1. cubic PtFe3Sr4O12 (Im-3m, cubic): GGA-PBE energy of formation -1.8 eV per atom
2. orthorhombic CrAg5Cl8 (Cmmm, orthorhombic): r2SCAN+U energy of formation -0.8 eV per atom
3. trigonal HfTl2F6 (P-3m1, trigonal): r2SCAN0 energy of formation -3.2 eV per atom
4. monoclinic Sc2SbS3Br3 (P21/m, monoclinic): r2SCAN+D4 energy of formation -1.5 eV per atom
5. triclinic TiCCl4F4 (P-1, triclinic): r2SCAN+rVV10 energy of formation -1.9 eV per atom
6. hexagonal AlBS3 (P61, hexagonal): HSEsol energy of formation -0.8 eV per atom
7. triclinic Fe5F14 (P-1, triclinic): r2SCAN+U energy of formation -2.6 eV per atom
8. triclinic HgAg3AsO4 (P1, triclinic): HSE06+D3 energy of formation -0.6 eV per atom
9. monoclinic BiRa3O3Br3 (P21/m, monoclinic): r2SCAN+rVV10 energy of formation -2.4 eV per atom
10. trigonal Th3Bi2O6Se3 (P-3m1, trigonal): r²SCAN energy of formation -2.7 eV per atom
11. hexagonal AuRbTe (P63/mmc, hexagonal): r2SCAN+rVV10 energy of formation -0.7 eV per atom
12. tetragonal Co2O5P (P4122, tetragonal): r2SCAN+U energy of formation -1.8 eV per atom
13. tetragonal SnInMn (P4/nmm, tetragonal): r²SCAN energy of formation -0.1 eV per atom
14. MgPt2Zn (P4/mmm): r²SCAN energy of formation -0.8 eV per atom
15. orthorhombic NbAgRb2S4 (Fddd, orthorhombic): r2SCAN+rVV10 energy of formation -1.2 eV per atom
16. orthorhombic OsNbAs (Pnma, orthorhombic): GGA-PBE energy of formation -0.2 eV per atom
17. monoclinic TcUNa2O6 (P21/c, monoclinic): r²SCAN energy of formation -2.5 eV per atom
18. orthorhombic Rh4LaBaSi4 (Cmmm, orthorhombic): r²SCAN energy of formation -1.0 eV per atom
19. MnZrO3 (R3c): r²SCAN energy of formation -3.0 eV per atom
20. tetragonal Li3SbS4 (P-421c, tetragonal): r²SCAN energy of formation -0.9 eV per atom
21. Lu2NiGe3 (P6/mmm): r²SCAN energy of formation -0.7 eV per atom
22. tetragonal Zr4As5S3 (P4mm, tetragonal): GGA-PBE energy of formation -1.1 eV per atom
23. tetragonal Be3P2 (P42/nmc, tetragonal): HSEsol energy of formation -0.3 eV per atom
24. orthorhombic ReBa2O3N (Immm, orthorhombic): r²SCAN energy of formation -2.1 eV per atom
25. orthorhombic PdTi martensite: r²SCAN energy of formation -0.6 eV per atom
26. orthorhombic Mo2VC2 (Pbcn, orthorhombic): r²SCAN energy of formation -0.3 eV per atom
27. hexagonal CrMn2NaO6 (P63/mcm, hexagonal): r2SCAN+rVV10 energy of formation -2.2 eV per atom
28. tetragonal InCuGeSe4 (I-4, tetragonal): HSE06+D3 energy of formation -0.5 eV per atom
29. rhombohedral InBaI3 (R3c, rhombohedral): r2SCAN+rVV10 energy of formation -1.4 eV per atom
30. tetragonal Ca2Sb (I4/mmm, tetragonal): r2SCAN+rVV10 energy of formation -1.1 eV per atom
31. tetragonal H2SiO (I41, tetragonal): r2SCAN+D4 energy of formation -1.1 eV per atom
32. orthorhombic NiTaTlS3 (Cmcm, orthorhombic): r2SCAN+rVV10 energy of formation -0.9 eV per atom